Simulation summary

Q: What does rev-vdW-DF2 give for P2Te (P4/nmm)?
A: The density is 4.808 g/cm³, the mean distance to the nearest neighbour is 2.411 Å, the lattice constant a is 3.746 Å, the lattice constant c is 9.330 Å and the mean distance from the P site to its 14 nearest neighbours is 3.295 Å.

Task: estimate the PBE+D3(BJ) result for TaMoS4 (Pm).
Answer: density 6.305 g/cm³, mean distance to the nearest neighbour 2.421 Å, lattice constant a 5.612 Å, lattice constant b 3.237 Å, lattice constant c 6.172 Å and β of the conventional cell 107.9 °

Task: estimate the PBE result for CrWMoC2 (R3m).
Answer: density 10.75 g/cm³, mean distance to the nearest neighbour 2.063 Å, lattice constant a 2.984 Å, lattice constant c 21.38 Å and mean distance from the Cr site to its 3 nearest neighbours 1.941 Å

Task: estimate the PBE result for CuGaAsF (I212121).
Answer: density 4.381 g/cm³, mean distance to the nearest neighbour 2.156 Å, lattice constant a 5.275 Å, lattice constant b 6.724 Å and lattice constant c 9.712 Å